{"formula": "amorphous In-Ga-Zn oxide (In:Ga:Zn = 2:3:1)", "case": "Ga atom (bonded to 4 O at 1.82 to 1.89 Å), defect-free, quenched sample 4", "xc": "DFT-r2SCAN", "remark": "such values missed their lab check; a learned potential made the glass", "⁷¹Ga QCC (C_Q) [MHz]": 13.2, "asymmetry parameter of the nuclear quadrupole interaction": 0.63}
{"formula": "amorphous In-Ga oxide (In:Ga = 1:2)", "case": "Ga atom (bonded to 4 O; 3.42 Å from the defect) at interstitial H (charge -1; as H on metal; nearest metals In at 1.8 Å, In at 1.9 Å, Ga at 2.6 Å, Ga at 3.0 Å and Ga at 3.1 Å)", "xc": "DFT-r2SCAN", "remark": "such values missed their lab check; a learned potential made the glass; usually not the lowest form at this charge; includes a lasting rearrangement of the glass", "⁷¹Ga QCC (C_Q) [MHz]": 19.7, "asymmetry parameter of the nuclear quadrupole interaction": 0.26}
{"formula": "amorphous indium gallium zinc oxide with an atomic ratio of In:Ga:Zn = 1:4:1", "case": "Ga atom (bonded to 4 O; 3.43 Å from the defect) at interstitial H (charge -1; as H on metal; nearest metals Ga at 1.6 Å, Ga at 2.1 Å, In at 3.1 Å, Ga at 3.3 Å and Ga at 3.4 Å)", "xc": "DFT-r2SCAN", "remark": "such values missed their lab check; a learned potential made the glass; usually not the lowest form at this charge; includes a lasting rearrangement of the glass", "⁷¹Ga QCC (C_Q) [MHz]": 12.7, "asymmetry parameter of the nuclear quadrupole interaction": 0.57}
{"formula": "amorphous Ga2O3", "case": "Ga atom (bonded to 4 O; 3.72 Å from the defect) at interstitial H (charge -1; as a hydroxyl; nearest metals Ga at 2.4 Å, Ga at 2.4 Å, Ga at 2.9 Å, Ga at 3.3 Å and Ga at 3.4 Å)", "xc": "HSE06 on r2SCAN geometries", "remark": "such values missed their lab check; a learned potential made the glass; metals trap two of the electrons; includes a lasting rearrangement of the glass", "⁷¹Ga QCC (C_Q) [MHz]": 26.5}
{"formula": "amorphous In-Ga mixed oxide with a molar In-to-Ga ratio of 1:5", "case": "Ga atom (neighbours O at 1.88, 1.92, 1.93 and 1.94 Å; H at 1.69 Å; nearest metal Ga at 2.80 Å; 1.69 Å from the defect) at an O vacancy holding one H (charge +1; as H on metal; the missing O was bonded to 4 Ga; nearest metals Ga at 1.9 Å, Ga at 2.1 Å, Ga at 2.5 Å, Ga at 2.7 Å and Ga at 3.0 Å)", "xc": "LAK on r2SCAN geometries", "remark": "such values missed their lab check; a learned potential made the glass; the structure isn't a minimum in HSE06; includes a lasting rearrangement of the glass", "⁷¹Ga QCC (C_Q) [MHz]": 19.9, "asymmetry parameter of the nuclear quadrupole interaction": 0.24}
{"formula": "amorphous In-Ga mixed oxide with a molar In-to-Ga ratio of 1:1", "case": "Ga atom (bonded to 5 O at 1.87 to 2.02 Å), defect-free, quenched sample 5", "xc": "DFT-r2SCAN", "remark": "such values missed their lab check; a learned potential made the glass", "⁷¹Ga QCC (C_Q) [MHz]": -14.6, "asymmetry parameter of the nuclear quadrupole interaction": 0.32}
{"formula": "amorphous Ga-Zn mixed oxide with a molar Ga-to-Zn ratio of 2:1", "case": "Ga atom (neighbours O at 1.83, 1.86 and 1.90 Å; H at 1.58 Å; nearest metal Ga at 3.10 Å; 1.58 Å from the defect) at an O vacancy holding two H (charge +2; as one H on metal and a hydroxyl; the missing O was bonded to 2 Ga and 2 Zn; nearest metals Ga at 1.7 Å, Ga at 2.3 Å, Zn at 2.4 Å, Zn at 2.5 Å and Ga at 3.5 Å)", "xc": "HSE06 on r2SCAN geometries", "remark": "such values missed their lab check; a learned potential made the glass; the sign means little, as η is near 1", "⁷¹Ga QCC (C_Q) [MHz]": 22.2, "asymmetry parameter of the nuclear quadrupole interaction": 0.89}
{"formula": "amorphous Ga-Zn mixed oxide with a molar Ga-to-Zn ratio of 5:1", "case": "Ga atom (bonded to 4 O; to 5 O without the defect; 3.94 Å from the defect) at interstitial H (charge -1; as a hydroxyl; nearest metals Ga at 2.4 Å, Ga at 2.5 Å, Ga at 2.9 Å, Ga at 3.0 Å and Ga at 3.2 Å)", "xc": "DFT-r2SCAN", "remark": "such values missed their lab check; a learned potential made the glass; metals trap two of the electrons; includes a lasting rearrangement of the glass", "⁷¹Ga QCC (C_Q) [MHz]": 22.6, "asymmetry parameter of the nuclear quadrupole interaction": 0.47}